Calculations on the Mn-N pair (Mn on Cu's site and interstitial N) in Cu (Fm-3m) (108-site supercell, 1.85 Å apart, sharing 4 host neighbours, N beside 5 Cu) with r2SCAN meta-GGA yield a Mn magnetic moment of 3.52 μ_B and a N magnetic moment of 0.08 μ_B. With LAK, we obtain for oxygen vacancy in TiN(111)/a-HfO₂/TiN(111) stack (+5.2 O/nm²) (site coordinated to 1 Hf and 3 Ti, 1.3 Å from the electrode's surface plane at interface 1, 8.6×10¹³ cm⁻²) (remark: one site in one model; the defect moves or rebonds away from this site; not checked against measurements) a defect formation energy for electrons exchanged with the electrode Fermi level, with respect to O₂ molecules of 5.46 eV, an energy cost of moving oxygen from this site to an interstitial site deep in the electrode (negative when favourable) of 6.85 eV, a scavenging energy for moving this site's O into an existing N vacancy in the electrode (negative = favourable) of 0.68 eV and a ΔE for O transfer from this site to the nearest interface (negative = exothermic) of -0.46 eV. Calculations on orthorhombic MoI₄ (#36) with rev-vdW-DF2 (remark: not checked against measurements; open d shells are described poorly without a U) yield an enthalpy of formation at 298 K from solid Mo and I2 gas at 1 bar (harmonic approximation) of -0.466 eV per atom. Calculations on Cl_O-N_O in monoclinic ZrO₂ (#14) (charge 0, on the O site with 3 Zr at 2.05 to 2.16 Å and the O site with 4 Zr at 2.15 to 2.27 Å, atom: Cl with 5 Zr at 2.44 to 3.29 Å and 9 O at 2.63 to 3.04 Å, part of the defect) with r²SCAN ΔSCF (remark: such values missed their lab check, which had only other elements) yield a Cl 2p core-level binding energy shift relative to substitutional Cl on the O site in charge state +1 of -0.17 eV, a Cl 2p initial-state CLS vs. Cl_O (q = +1) of -0.16 eV and a final-state screening term in ΔEB(Cl 2p) relative to Cl_O(q = +1) of -0.01 eV. Calculations on near-interfacial V_O defect with one F atom added, a-HfO₂ on a-InGaZn₄O₇ (in the amorphous InGaZn₄O₇, 0.1 Å away from interface 2) with HISS (remark: one site in one model; a lower structure may be missing; not checked against measurements) yield a ΔE_pass relative to F₂ molecules, EF at mid-gap of a-InGaZn₄O₇ (negative = exothermic) of -3.36 eV and a ΔE of the reaction defect + HF → passivated defect + 1/2 H₂ at EF = midgap of amorphous InGaZn₄O₇ (ΔE < 0 exothermic) of -0.32 eV. Calculations on the gas-phase dissociative electron attachment e⁻ + CF3C≡CF → CF3CC⁻ + F (parent molecule: tetrafluoropropyne) with PBE0-D3(BJ)//ωB97X-D3(BJ) (remark: not checked against measurements) yield a 0 K thermochemical threshold energy of 1.78 eV. Calculations on gaseous ZrCl3(NMe2) (name: trichloro(dimethylamido)zirconium) with B2GP-PLYP-D3(BJ)//ωB97X-D3(BJ) (remark: not checked against measurements) yield a vertical ionization energy of 9.26 eV, a vertical first electron affinity of 0.30 eV, an adiabatic electron affinity EA_ad of 0.92 eV and an anion VDE of 1.52 eV. Calculations on the gas-phase dissociative electron attachment e⁻ + TiF4 → TiF3 + F⁻ with B2GP-PLYP-D3(BJ)//ωB97X-D3(BJ) (remark: not checked against measurements) yield a 0 K thermochemical threshold energy of 2.35 eV. With r²SCAN + Boltzmann transport with a constant mean free path, we obtain for LaOsGe3 (I4mm) (r2SCAN structure) (remark: this method missed its lab check; the bands' parts of the mean Hall coefficient nearly cancel, so unequal scattering could change even its sign) an apparent charge-carrier density from the modulus of the mean Hall constant at 295 K of 10.3 ×10²² cm⁻³ and a 295 K Hall mobility per nm of MFP of 0.307 cm²/Vs. Calculations on the MoCl adsorbate on the mixed molybdenum/nitrogen termination of beta-Mo₂N(001) with rev-vdW-DF2 (remark: this method missed its lab check) yield a formation energy, ΔE_form, using solid Mo, HCl gas and H₂ gas as references of -0.35 eV. Calculations on wurtzite GaN with La on 8.33% of the cation sites ((0001) film at 0% biaxial strain, one quasi-random Ga44La4N48 cell, single domain) with GGA-PBEsol (remark: the same calculation in r2SCAN+rVV10 missed its lab check) yield a piezoelectric strain coefficient d33,f of a clamped thin film, normal to the film plane of 2.93 pm/V. With HSE06 on r²SCAN geometries, we obtain for Si3Ge (P-4m2) with In on 4.17% of the Si sites (1.5×10²¹ cm⁻³) (ordered alloy, periodic array of neutral dopants, site beside 2 Si and 2 Ge, at the undoped r2SCAN lattice, site symmetry mm2, no spin-orbit coupling) (remark: not checked against measurements; another form is close in energy, and other methods may prefer it) a cell volume times rms matrix element of the dopant potential between valence states separated by 0.81 Å⁻¹ and lying 0.34 eV from the band edge of 160 eV Å³.